Relaxed structures from a DFT study of the reaction Al(CH3)2Cl* → Al(CH3)Cl* + CH3* on Al/Ni-terminated NiAl(110) precovered with 3.2 PF3 per nm²

They can include metastable forms and reference structures, such as a clean host or a free molecule. Learned potentials proposed many of the starting structures, and made any amorphous part.

A slab (Al32F9Ni32P3), relaxed in rev-vdW-DF2 with the first 32 atoms held:
76
Lattice="9.9787 0 0 -3.3262 9.408 0 0 0 25" pbc="T T F"
Ni 0 0 6
Al 2.495 0 6
Ni 4.989 0 6
Al 7.484 0 6
Al -0.832 2.352 6
Ni 1.663 2.352 6
Al 4.158 2.352 6
Ni 6.652 2.352 6
Ni -1.663 4.704 6
Al 0.832 4.704 6
Ni 3.326 4.704 6
Al 5.821 4.704 6
Al -2.495 7.056 6
Ni 0 7.056 6
Al 2.495 7.056 6
Ni 4.989 7.056 6
Al 0.832 1.176 8.037
Ni 3.326 1.176 8.037
Al 5.821 1.176 8.037
Ni 8.316 1.176 8.037
Ni 0 3.528 8.037
Al 2.495 3.528 8.037
Ni 4.989 3.528 8.037
Al 7.484 3.528 8.037
Al -0.832 5.88 8.037
Ni 1.663 5.88 8.037
Al 4.158 5.88 8.037
Ni 6.653 5.88 8.037
Ni -1.663 8.232 8.037
Al 0.832 8.232 8.037
Ni 3.326 8.232 8.037
Al 5.821 8.232 8.037
Ni 4.985 0.007 10.007
Ni 1.668 2.347 10.016
Al 0.835 4.709 10.036
Ni 8.309 4.707 10.016
Al 2.49 7.049 10.033
Ni 4.997 7.054 10.007
Ni 0 0 10.11
Al 7.5 0.022 10.071
Al 9.134 2.333 10.079
Al 4.171 2.375 10.081
Ni 6.653 2.353 10.11
Ni 3.343 4.692 10.073
Al 5.806 4.681 10.078
Al -2.477 7.075 10.081
Ni -0.017 7.067 10.073
Al -0.848 9.386 10.077
Ni 3.318 1.171 11.945
Ni 6.651 5.87 11.945
Ni 3.318 8.219 11.945
Ni 0.017 3.552 11.958
Ni 1.661 5.877 11.962
Al 5.774 1.14 12.094
Al 0.851 1.226 12.105
Al 2.459 3.527 12.135
Al 7.525 3.562 12.106
Al -0.82 5.846 12.136
Al 4.14 5.927 12.115
Al 0.882 8.231 12.114
Al 5.804 8.175 12.094
Ni 8.307 1.162 12.233
Ni 4.987 3.541 12.245
Ni -1.648 8.234 12.245
P 8.189 0.994 14.304
P 4.953 3.708 14.323
P -1.476 8.262 14.322
F 6.771 1.031 15.024
F 4.205 4.932 15.009
F -0.071 7.972 15.006
F 5.373 9.081 15.025
F 1.535 0.187 15.124
F 6.312 3.856 15.127
F 8.918 2.031 15.245
F 4.305 2.572 15.211
F -2.327 7.274 15.215
